Simulation summary

- ScTi₄C₄N in I4/mmm: r²SCAN net spin moment 0.0 μ_B/atom
- intermetallic ZrCoGa in Pnma: PBE net spin moment 0.0 μ_B/atom
- Cu₃BS₃ in Cmc2₁: PBE net spin moment 0.0 μ_B/atom
- lutetium silver gold oxide (LuAgAu₂O₄) in P1̄: vdW-DF3-opt2 net spin moment 0.0 μ_B/atom
- ZnP₂O₆ in C2: r²SCAN net spin moment 0.0 μ_B/atom
- LiCrTiO4 in Imma: r²SCAN+U net spin moment 0.0 μ_B/atom
- cesium thallium telluride (CsTl₃Te₄) in I422: r²SCAN+rVV10 net spin moment 0.0 μ_B/atom
- NbBr₂Cl₂ in Cm: r²SCAN+D4 net spin moment 0.0 μ_B/atom